Relaxed structures from a DFT study of these cases:
- an O vacancy with added 2 F near the interface of amorphous HfO2 on amorphous InGaZnO4
- an O vacancy near the interface of amorphous HfO2 on amorphous InGaZnO4

They can include metastable forms and reference structures, such as a clean host or a free molecule. Learned potentials proposed many of the starting structures, and made any amorphous part.

A periodic cell (F2Ga20Hf40In20O159Zn20), relaxed in r2SCAN:
261
Lattice="11 0 0 0 11 0 0 0 26.3517" pbc="T T T"
O 7.984 1.01 0.051
O 6.121 8.424 0.095
In 1.757 9.316 0.267
O 4.43 5.775 0.469
O 5.188 0.153 0.552
Ga 0.892 4.348 0.73
O 3.489 8.289 0.715
In 9.593 2.177 0.908
O 10.42 5.615 0.924
Zn 5.266 2.093 1.054
O 0.226 7.983 1.125
O 7.673 9.78 1.533
O 7.22 5.433 1.649
Zn 7.013 7.5 1.598
In 4.877 9.597 1.869
In 9.733 9.583 1.873
O 0.771 10.311 1.863
Zn 7.309 0.615 2.043
In 1.91 1.057 1.951
O 0.755 2.851 1.993
O 1.88 5.382 1.987
O 3.679 2.174 2.238
Ga 9.015 5.523 2.251
In 3.661 6.631 2.276
O 8.817 7.468 2.318
O 6.683 2.443 2.375
Ga 0.662 6.769 2.469
O 9.298 0.852 2.64
O 9.245 3.676 2.66
O 5.41 7.771 2.792
Zn 2.971 3.798 2.915
Zn 6.228 4.245 2.888
O 3.22 10.45 2.875
O 1.984 7.841 3.134
O 5.879 10.89 3.396
O 4.537 4.9 3.461
Ga 1.609 9.628 3.596
Zn 4.251 0.944 3.745
O 10.481 5.945 3.66
In 0.118 3.862 3.81
Zn 8.151 2.476 3.875
O 10.371 9.313 3.935
O 1.234 0.657 4.104
O 7.678 6.015 4.527
In 9.151 7.626 4.522
In 10.198 0.409 4.596
O 2.01 4.043 4.59
In 5.823 7.238 4.778
O 3.699 6.859 4.917
Ga 6.859 10.419 4.851
O 6.759 3.31 5.03
O 7.329 8.695 4.99
O 8.171 0.732 5.224
O 10.193 2.662 5.204
O 3.731 1.761 5.4
O 2.067 9.461 5.445
In 3.669 4.846 5.555
Ga 7.264 4.842 5.891
In 2.017 0.66 6.105
Zn 5.412 2.211 6.074
Ga 3.009 8.034 6.112
O 5.962 0.128 6.313
O 5.643 5.646 6.316
O 9.925 7.547 6.475
O 10.963 10.768 6.481
O 4.763 8.512 6.694
Zn 0.404 8.821 6.77
Ga 10.611 3.085 6.955
Ga 7.708 1.02 7.09
O 0.064 4.799 7.416
O 8.327 4.921 7.394
O 1.831 7.44 7.373
Ga 4.866 10.185 7.468
O 0.982 1.957 7.608
O 3.28 4.508 7.564
Ga 9.749 6.127 7.583
O 6.436 2.292 7.702
Zn 5.542 7.002 7.728
O 3.127 10.753 7.718
O 9.164 2.201 7.763
O 8.432 10.608 8.025
Zn 1.736 5.626 8.079
In 10.374 0.404 8.408
O 7.179 7.305 8.676
O 0.588 9.559 8.809
In 7.762 3.498 8.929
O 5.73 10.467 9.037
Zn 1.977 2.318 9.187
O 4.463 6.481 9.226
Ga 4.174 4.565 9.259
O 10.22 6.702 9.319
In 7.521 9.234 9.251
Ga 2.359 10.04 9.276
Zn 5.433 1.421 9.478
O 3.888 2.72 9.591
O 6.058 4.517 10.007
Ga 10.859 8.367 10.039
O 3.615 8.951 10.044
O 2.368 5.418 10.085
O 2.103 0.514 10.293
O 7.12 1.99 10.274
O 10.074 0.939 10.355
In 6.272 6.64 10.543
Ga 3.114 7.166 10.527
O 8.986 3.991 10.589
O 9.239 9.066 10.573
Ga 9.575 5.721 10.764
O 1.279 2.822 10.946
O 1.354 7.931 11.023
O 6.44 8.781 11.064
Ga 4.895 9.859 11.162
O 4.959 0.696 11.328
In 8.32 0.71 11.34
Zn 0.601 0.616 11.551
In 3.306 1.894 11.629
Ga 1.645 4.48 11.626
O 8.128 6.472 11.597
Zn 6.725 3.368 11.7
O 4.492 6.762 11.841
O 10.951 5.287 11.896
O 3.385 3.964 12.218
In 9.86 3.264 12.466
In 8.538 8.479 12.517
O 0.22 9.929 12.524
O 7.892 2.199 12.868
Ga 4.39 5.29 12.891
Ga 1.024 8.317 12.919
O 4.257 9.459 12.87
O 7.826 10.494 12.893
O 10.679 1.498 13.098
O 6.118 4.546 13.148
O 1.999 6.701 13.342
O 2.495 1.094 13.367
O 10.338 7.524 13.376
O 0.966 3.904 13.612
Zn 7.659 5.806 13.643
Zn 5.58 8.428 13.683
O 9.214 4.649 13.942
O 7.231 7.636 13.863
Zn 10.261 10.697 13.948
Hf 0.16 5.771 14.111
Zn 3.185 10.409 14.118
Hf 7.229 0.912 14.48
Hf 1.237 2.131 14.565
O 4.211 5.505 14.736
O 1.847 8.89 14.677
O 5.429 2.139 14.771
Hf 3.023 7.228 15.201
O 8.797 10.8 15.235
Hf 5.521 4.083 15.335
O 0.495 0.31 15.532
O 4.797 8.222 15.466
O 10.525 2.683 15.619
O 1.571 5.879 15.677
O 5.977 10.772 15.678
O 8.026 2.247 15.784
O 7.132 5.102 15.894
O 10.111 5.856 15.916
O 2.505 2.665 16.009
O 3.168 10.816 16.03
Hf 9.102 4.107 16.077
Hf 9.713 1.063 16.499
Hf 4.527 1.214 16.461
Hf 1.353 9.755 16.698
O 7.749 7.85 16.789
Hf 6.076 9.047 16.914
O 4.865 3.511 17.075
O 2.569 7.929 17.095
O 10.889 8.195 17.073
Hf 0.543 6.262 17.379
O 0.133 4.087 17.581
Hf 7.147 6.177 17.831
O 10.38 10.556 17.754
Hf 2.053 3.306 17.877
O 8.573 4.591 17.943
O 5.414 7.309 17.949
O 5.928 1.258 17.977
Hf 9.175 8.726 18.098
O 3.479 1.708 18.213
O 7.613 10.042 18.202
O 9.393 1.899 18.314
O 2.137 5.39 18.336
O 2.149 10.149 18.438
O 5 9.78 18.517
Hf 3.594 8.263 18.914
O 1.071 1.903 18.956
F 6.102 4.815 19.006
Hf 5.209 2.856 19.097
O 8.324 7.129 19.167
Hf 10.014 3.687 19.281
O 10.695 5.998 19.326
F 3.308 3.752 19.53
O 1.648 7.802 19.649
Hf 6.447 0.104 19.659
Hf 10.059 0.406 19.656
Hf 2.691 0.616 19.756
O 10.131 9.107 19.884
O 6.984 2.237 20.051
Hf 1.66 5.844 20.299
O 3.909 6.691 20.256
O 4.675 1.161 20.388
O 8.726 4.602 20.581
O 3.248 9.677 20.614
O 8.314 10.953 20.637
O 0.64 4.056 20.662
O 0.78 0.097 20.769
O 9.933 2.114 20.777
Hf 9.373 6.501 20.921
O 5.145 3.717 21.076
Hf 0.866 9.035 21.067
O 2.514 2.012 21.414
O 6.094 9.874 21.435
Hf 7.284 3.506 21.595
O 0.257 7.019 21.712
Hf 0.613 2.305 21.822
O 8.075 7.816 21.786
Hf 4.601 5.665 21.88
O 6.626 5.396 22.166
O 2.481 5.709 22.158
Hf 8.051 9.743 22.287
Hf 4.27 2.262 22.41
Hf 4.264 9.324 22.368
O 2.201 8.622 22.631
O 10.188 9.525 22.555
O 4.143 0.226 22.926
O 9.103 5.75 22.896
O 5.049 7.431 22.942
O 6.258 2.279 22.958
O 8.658 3.031 23.134
O 4.171 4.206 23.308
O 0.742 0.812 23.464
O 0.456 3.379 23.518
Hf 7.375 6.762 23.526
Hf 1.559 6.916 23.482
O 8.626 0.164 23.905
O 7.332 8.786 24.036
Hf 9.741 4.371 24.282
Hf 10.503 10.425 24.342
O 3.353 2.077 24.389
Hf 7.499 1.919 24.526
O 0.147 5.996 24.648
O 4.025 9.286 24.585
O 6.202 0.287 24.652
O 3.018 6.347 24.724
O 5.935 5.911 24.83
O 0.667 8.629 24.897
Hf 4.202 0.256 25.008
Hf 1.26 2.045 25.022
Hf 4.031 4.364 25.29
O 8.51 6.34 25.285
Hf 4.617 7.433 25.384
O 8.319 3.551 25.588
O 5.601 3.167 25.834
Hf 7.361 9.99 25.783
O 10.843 0.804 25.904
O 10.796 3.35 25.916
Hf 10.187 7.262 25.872
O 9.354 9.256 25.862
O 2.308 3.68 26.065
O 2.417 0.376 26.172
Zn 6.938 4.832 26.173

A periodic cell (F2Ga20Hf40In20O159Zn20, charge +2), relaxed in HSE06:
261
Lattice="11 0 0 0 11 0 0 0 26.3517" pbc="T T T"
O 7.889 1.062 0.054
O 5.953 8.488 0.104
In 1.604 9.353 0.276
O 5.106 0.175 0.549
O 4.211 5.868 0.464
O 3.336 8.361 0.727
Ga 0.778 4.32 0.77
O 10.287 5.573 0.827
In 9.537 2.089 0.97
Zn 5.174 2.117 1.083
O 0.099 7.983 1.123
Zn 6.92 7.479 1.53
O 7.614 9.789 1.498
O 7.12 5.412 1.631
In 4.804 9.598 1.861
In 9.642 9.555 1.912
O 0.684 10.315 1.891
In 1.848 1.045 2.004
O 0.682 2.826 2.02
O 1.756 5.377 2.003
Zn 7.219 0.602 2.06
Ga 8.922 5.501 2.216
O 3.59 2.167 2.271
In 3.557 6.642 2.328
O 8.721 7.446 2.286
O 6.585 2.415 2.423
Ga 0.575 6.789 2.46
O 9.181 3.66 2.648
O 9.22 0.824 2.674
O 5.324 7.761 2.767
Zn 2.894 3.797 2.939
Zn 6.166 4.235 2.901
O 3.167 10.446 2.876
O 1.902 7.835 3.132
O 5.83 10.845 3.412
O 4.464 4.895 3.455
O 10.394 5.932 3.609
Ga 1.579 9.621 3.605
Zn 4.221 0.938 3.75
In 0.054 3.876 3.817
Zn 8.103 2.459 3.884
O 10.272 9.286 3.946
O 1.19 0.609 4.126
O 7.63 5.979 4.504
In 9.083 7.588 4.518
In 10.167 0.373 4.623
O 1.944 4.057 4.613
In 5.782 7.201 4.733
O 3.66 6.853 4.898
Ga 6.825 10.381 4.858
O 7.273 8.652 4.978
O 6.739 3.282 5.066
O 8.154 0.678 5.239
O 10.188 2.638 5.2
O 3.724 1.714 5.428
O 2.032 9.423 5.445
In 3.62 4.854 5.548
Ga 7.239 4.829 5.893
In 2.014 0.611 6.105
Zn 5.415 2.158 6.102
Ga 2.993 8.015 6.118
O 5.973 0.08 6.344
O 5.62 5.646 6.287
O 9.912 7.487 6.45
O 10.952 10.736 6.499
O 4.745 8.465 6.696
Zn 0.378 8.778 6.752
Ga 10.648 3.037 6.943
Ga 7.742 0.963 7.096
O 0.071 4.747 7.438
O 8.33 4.889 7.381
O 1.825 7.403 7.372
Ga 4.875 10.125 7.472
O 1.008 1.908 7.604
O 3.307 4.507 7.56
Ga 9.766 6.08 7.571
O 6.484 2.229 7.72
Zn 5.557 6.98 7.718
O 3.141 10.7 7.692
O 9.208 2.152 7.762
Zn 1.749 5.59 8.084
O 8.466 10.589 8.081
In 10.409 0.374 8.429
O 7.217 7.277 8.655
O 0.607 9.517 8.82
In 7.841 3.44 8.908
O 5.759 10.37 9.04
Zn 2.059 2.241 9.153
Ga 4.235 4.51 9.239
Ga 2.382 9.971 9.235
O 4.561 6.402 9.261
O 10.271 6.655 9.315
In 7.592 9.175 9.256
Zn 5.558 1.387 9.433
O 3.967 2.668 9.517
O 3.659 8.867 9.936
O 6.158 4.45 9.992
Ga 10.925 8.307 10.046
O 2.437 5.391 10.108
O 2.206 0.441 10.273
O 7.258 1.911 10.268
O 10.163 0.897 10.39
In 6.397 6.563 10.499
Ga 3.2 7.123 10.512
O 9.035 3.942 10.604
O 9.311 9.02 10.597
Ga 9.671 5.658 10.758
O 1.402 2.739 10.942
O 1.425 7.884 11.047
Ga 4.952 9.845 10.997
O 6.515 8.745 11.069
O 5.1 0.663 11.261
In 8.409 0.633 11.356
Zn 0.709 0.575 11.541
In 3.445 1.816 11.539
Ga 1.767 4.391 11.619
O 8.233 6.424 11.587
Zn 6.904 3.319 11.655
O 0.031 5.177 11.895
O 4.618 6.718 11.861
O 3.57 3.885 12.102
In 9.966 3.219 12.442
In 8.664 8.436 12.539
O 0.355 9.932 12.574
O 4.257 9.402 12.666
Ga 4.555 5.179 12.818
O 8.082 2.155 12.868
Ga 1.124 8.31 12.922
O 8.2 10.491 13.035
O 6.298 4.505 13.106
O 10.884 1.544 13.177
O 2.749 1.018 13.32
O 10.458 7.469 13.348
Zn 5.573 8.192 13.259
O 2.061 6.671 13.412
O 1.265 3.929 13.55
Zn 7.857 5.8 13.635
O 7.273 7.608 13.788
O 9.427 4.598 13.995
Zn 10.426 10.716 14
Hf 0.273 5.712 14.103
Zn 3.403 10.311 14.085
Hf 1.517 2.125 14.419
Hf 7.614 0.936 14.585
O 4.334 5.407 14.666
O 1.979 8.845 14.697
O 5.79 2.141 14.783
O 4.758 8.192 15.119
Hf 5.78 4.11 15.22
Hf 3.083 7.051 15.171
O 0.819 0.337 15.539
O 9.154 10.895 15.455
O 8.517 2.352 15.739
O 6.257 10.859 15.733
O 0.127 2.864 15.794
O 7.328 5.229 15.77
O 1.698 5.626 15.792
O 2.956 2.547 15.852
O 10.251 6.016 15.914
O 3.578 10.716 16.037
Hf 9.342 4.22 16.186
Hf 4.748 1.317 16.388
Hf 5.824 9.011 16.575
Hf 1.513 9.725 16.606
Hf 10.178 1.219 16.654
O 7.613 8.137 16.693
O 5.291 3.507 17.007
O 2.569 7.815 17.044
O 10.968 8.322 16.982
Hf 1.877 3.4 17.402
Hf 0.676 6.421 17.421
O 5.263 7.19 17.584
O 10.944 4.252 17.655
Hf 7.079 6.272 17.652
O 8.448 4.673 17.943
Hf 9.174 8.909 17.886
O 10.479 10.61 17.875
O 5.804 1.257 18.142
O 1.007 1.779 18.182
O 9.343 1.987 18.342
O 2.363 10.18 18.34
O 2.167 5.184 18.424
O 5.192 9.514 18.473
O 7.964 10.377 18.516
O 3.394 2.449 18.554
O 8.252 7.296 18.923
Hf 3.574 8.16 18.892
Hf 5.42 3.086 19.034
F 5.962 5.133 18.97
O 10.675 6.055 19.243
Hf 2.329 0.873 19.439
Hf 9.829 3.841 19.358
O 1.536 7.723 19.396
Hf 9.618 0.43 19.672
Hf 6.267 10.831 19.67
O 10 8.933 19.855
O 7.067 3.037 20.14
O 4.279 0.432 20.171
O 3.766 6.627 20.214
Hf 1.528 5.8 20.295
O 0.607 0.146 20.512
O 5.117 1.5 20.616
O 0.61 3.98 20.572
Hf 9.341 6.959 20.613
O 3.073 9.353 20.576
O 8.858 4.983 20.715
O 9.871 2.168 20.751
F 4.364 3.922 20.771
O 8.008 0.122 20.888
Hf 0.909 9.06 20.885
O 2.433 1.998 21.308
O 5.948 9.692 21.422
O 0.168 7.137 21.61
Hf 0.525 2.273 21.863
Hf 7.546 3.848 21.884
O 8.026 7.751 21.917
Hf 4.342 5.838 21.987
O 6.296 5.436 22.06
O 2.258 5.808 22.174
Hf 4.082 9.405 22.346
Hf 7.91 9.739 22.395
Hf 4.153 2.326 22.488
O 10.008 9.602 22.505
O 1.961 8.778 22.641
O 4.1 0.309 22.916
O 6.178 2.624 22.976
O 4.819 7.537 22.961
O 8.813 2.764 23.197
O 8.489 5.317 23.203
O 3.988 4.242 23.271
O 0.653 0.814 23.439
O 0.469 3.382 23.534
Hf 1.329 7.058 23.489
Hf 7.122 6.766 23.582
O 8.472 0.087 23.993
O 7.093 8.812 24.053
Hf 9.715 4.24 24.347
Hf 10.399 10.403 24.321
O 3.243 2.084 24.378
Hf 7.421 1.924 24.509
O 10.819 6.081 24.483
O 6.086 0.373 24.631
O 3.834 9.36 24.576
O 2.808 6.456 24.691
O 5.663 5.928 24.808
O 0.531 8.637 24.91
Hf 4.105 0.283 25.04
Hf 1.183 2.007 25.052
Hf 3.876 4.46 25.298
O 8.195 6.632 25.409
Hf 4.405 7.525 25.436
O 8.154 3.59 25.526
O 9.248 9.283 25.838
Hf 7.27 10.029 25.78
O 10.76 0.744 25.88
O 5.382 3.281 25.92
Hf 9.982 7.279 25.889
O 10.682 3.254 25.966
O 2.161 3.715 26.039
Zn 6.796 4.855 26.147
O 2.321 0.422 26.198

A periodic cell (F2Ga20Hf40In20O159Zn20, charge +2), relaxed in HSE06:
261
Lattice="11 0 0 0 11 0 0 0 26.3517" pbc="T T T"
O 7.863 1.06 0.061
O 5.938 8.482 0.087
In 1.607 9.357 0.257
O 4.2 5.852 0.448
O 5.115 0.159 0.527
O 3.329 8.357 0.711
Ga 0.793 4.327 0.773
O 10.293 5.574 0.839
In 9.5 2.123 0.96
Zn 5.188 2.104 1.072
O 0.117 7.985 1.12
Zn 6.928 7.481 1.51
O 7.594 9.781 1.512
O 7.119 5.41 1.65
In 4.805 9.591 1.85
In 9.642 9.569 1.898
O 0.692 10.317 1.881
In 1.848 1.051 1.993
O 0.706 2.843 2.031
O 1.764 5.384 2.009
Zn 7.222 0.596 2.08
Ga 8.924 5.506 2.225
O 3.6 2.166 2.256
In 3.562 6.638 2.309
O 8.73 7.45 2.272
O 6.594 2.414 2.416
Ga 0.583 6.795 2.463
O 9.225 0.829 2.66
O 9.187 3.662 2.651
O 5.327 7.756 2.753
Zn 2.897 3.789 2.94
Zn 6.17 4.226 2.921
O 3.173 10.45 2.862
O 1.913 7.837 3.135
O 5.827 10.843 3.415
O 4.465 4.894 3.454
O 10.4 5.939 3.613
Ga 1.59 9.625 3.594
Zn 4.22 0.938 3.742
In 0.064 3.884 3.819
Zn 8.114 2.46 3.886
O 10.271 9.294 3.935
O 1.198 0.61 4.12
O 7.644 5.984 4.498
In 9.09 7.598 4.513
In 10.175 0.376 4.615
O 1.953 4.055 4.619
In 5.789 7.201 4.719
O 3.671 6.858 4.899
Ga 6.828 10.382 4.858
O 7.276 8.653 4.976
O 6.743 3.295 5.053
O 8.161 0.682 5.234
O 10.2 2.638 5.199
O 3.732 1.713 5.423
O 2.041 9.428 5.44
In 3.629 4.86 5.545
Ga 7.251 4.836 5.889
In 2.022 0.613 6.1
Zn 5.423 2.163 6.098
Ga 3.002 8.022 6.115
O 5.985 0.086 6.346
O 5.633 5.652 6.282
O 9.922 7.494 6.446
O 10.959 10.739 6.496
O 4.752 8.473 6.697
Zn 0.388 8.782 6.748
Ga 10.663 3.039 6.941
Ga 7.752 0.967 7.093
O 0.085 4.75 7.432
O 8.344 4.894 7.374
O 1.835 7.407 7.37
Ga 4.883 10.132 7.472
O 1.021 1.908 7.609
O 3.321 4.505 7.557
Ga 9.781 6.085 7.566
O 6.498 2.24 7.711
Zn 5.567 6.987 7.713
O 3.149 10.709 7.69
O 9.22 2.154 7.758
Zn 1.763 5.591 8.078
O 8.475 10.596 8.086
In 10.419 0.379 8.427
O 7.227 7.283 8.652
O 0.619 9.523 8.825
In 7.857 3.448 8.902
O 5.768 10.377 9.04
Zn 2.086 2.232 9.154
Ga 4.248 4.509 9.237
Ga 2.395 9.974 9.232
O 4.572 6.4 9.256
O 10.291 6.658 9.311
In 7.6 9.179 9.256
Zn 5.57 1.391 9.431
O 3.984 2.668 9.522
O 3.67 8.866 9.925
O 6.176 4.455 9.989
Ga 10.941 8.309 10.049
O 2.449 5.385 10.105
O 2.236 0.439 10.282
O 7.268 1.919 10.259
O 10.177 0.902 10.392
In 6.411 6.565 10.495
Ga 3.21 7.123 10.502
O 9.066 3.942 10.588
O 9.326 9.023 10.598
Ga 9.695 5.657 10.754
O 1.422 2.725 10.949
Ga 4.955 9.847 10.999
O 1.437 7.869 11.054
O 6.519 8.747 11.066
In 8.413 0.636 11.342
O 5.126 0.664 11.266
Zn 0.727 0.595 11.534
In 3.468 1.806 11.559
Ga 1.787 4.38 11.614
O 8.254 6.424 11.576
Zn 6.912 3.329 11.65
O 0.052 5.17 11.9
O 4.621 6.72 11.853
O 3.591 3.884 12.094
In 9.984 3.218 12.437
In 8.678 8.442 12.541
O 0.41 9.944 12.571
O 4.242 9.403 12.658
O 8.113 2.174 12.845
Ga 4.551 5.191 12.822
Ga 1.14 8.309 12.931
O 8.23 10.503 13.028
O 6.3 4.52 13.1
O 10.936 1.565 13.194
Zn 5.566 8.181 13.238
O 2.814 1.031 13.373
O 10.474 7.468 13.351
O 2.071 6.693 13.46
O 1.311 3.94 13.556
Zn 7.872 5.805 13.614
O 7.275 7.609 13.764
O 9.436 4.6 13.995
Zn 10.493 10.739 13.991
Hf 0.29 5.696 14.105
Zn 3.411 10.291 14.118
Hf 1.565 2.144 14.45
Hf 7.683 0.953 14.578
O 4.317 5.404 14.669
O 5.845 2.174 14.786
O 1.953 8.859 14.759
O 4.735 8.171 15.075
Hf 5.786 4.14 15.211
Hf 3.069 7.05 15.232
O 9.233 10.929 15.433
O 0.879 0.344 15.565
O 8.575 2.376 15.735
O 0.19 2.887 15.833
O 7.314 5.281 15.759
O 1.703 5.584 15.83
O 6.405 10.92 15.776
O 2.976 2.499 15.927
O 10.264 6.007 15.905
O 3.879 10.62 16.042
Hf 9.312 4.252 16.206
Hf 4.832 1.35 16.391
Hf 5.665 9.141 16.541
Hf 1.332 9.659 16.648
Hf 10.227 1.251 16.666
O 7.5 8.224 16.701
O 5.286 3.553 17.007
O 10.857 8.266 17.019
O 2.452 7.793 17.096
Hf 0.646 6.392 17.423
Hf 1.864 3.364 17.476
O 5.146 7.282 17.545
Hf 6.967 6.369 17.617
O 10.89 4.238 17.713
O 10.479 10.583 17.842
O 8.377 4.724 17.935
Hf 9.071 8.925 17.885
O 5.825 1.321 18.167
O 1.003 1.744 18.225
O 2.36 10.194 18.236
O 9.314 1.98 18.332
O 2.112 5.199 18.535
O 5.16 9.601 18.507
O 7.952 10.437 18.537
O 3.378 2.465 18.633
F 5.87 5.222 18.948
O 8.145 7.34 18.924
Hf 3.513 8.323 18.924
Hf 5.401 3.158 19.04
O 10.586 6.125 19.226
Hf 9.679 3.832 19.366
Hf 2.348 0.8 19.508
O 1.557 7.759 19.561
Hf 9.583 0.435 19.669
Hf 6.263 10.886 19.698
O 9.933 8.963 19.866
O 7.092 3.142 20.113
O 4.319 0.531 20.215
Hf 1.321 5.775 20.335
O 4.077 7.162 20.429
O 0.537 0.189 20.526
O 5.15 1.608 20.638
O 0.466 3.975 20.601
Hf 9.252 7 20.611
O 2.877 9.723 20.574
F 4.337 4.052 20.741
O 9.778 2.166 20.763
O 8.818 5.03 20.755
O 7.988 0.15 20.912
Hf 0.807 9.104 20.968
O 2.384 2.031 21.321
O 5.924 9.731 21.449
O 0.06 7.112 21.661
Hf 0.458 2.242 21.855
Hf 7.515 3.883 21.919
O 7.983 7.781 21.945
Hf 4.363 5.954 22
O 6.286 5.481 22.084
O 2.274 5.87 22.087
Hf 4.034 9.419 22.314
Hf 7.883 9.766 22.415
Hf 4.111 2.372 22.484
O 10.018 9.621 22.502
O 1.981 8.708 22.613
O 4.06 0.318 22.899
O 6.144 2.659 22.983
O 4.85 7.577 23.111
O 8.769 2.776 23.225
O 3.961 4.279 23.256
O 8.453 5.318 23.259
O 0.64 0.805 23.444
O 0.441 3.369 23.527
Hf 1.308 7.026 23.492
Hf 7.11 6.792 23.632
O 8.467 0.108 24.004
O 7.133 8.834 24.086
Hf 10.374 10.418 24.347
O 3.244 2.107 24.376
Hf 9.707 4.231 24.366
Hf 7.37 1.952 24.535
O 10.805 6.064 24.508
O 6.075 0.367 24.605
O 3.785 9.377 24.562
O 2.797 6.431 24.668
O 5.67 5.898 24.832
O 0.519 8.63 24.891
Hf 4.095 0.287 25.019
Hf 1.178 2.015 25.049
Hf 3.894 4.438 25.282
Hf 4.391 7.522 25.41
O 8.179 6.656 25.459
O 8.176 3.578 25.587
Hf 7.252 10.044 25.797
O 10.752 0.758 25.885
O 5.418 3.234 25.877
Hf 9.98 7.281 25.91
O 9.254 9.303 25.877
O 10.695 3.259 25.976
O 2.167 3.717 26.034
O 2.316 0.435 26.186
Zn 6.803 4.856 26.169
